{"compound": "radium antimonide (Ra₂Sb)", "space_group": "I4/mmm", "method": "the RPA on formation and cohesion (on r2SCAN's orbitals)", "RPA formation energy [eV/atom]": -0.88, "atomisation energy per atom within the random phase approximation (RPA) [eV/atom]": 2.71}
{"compound": "beta-RbCuC₂", "method": "DFT (r2SCAN)", "magnetization M [μB per atom]": 0.0}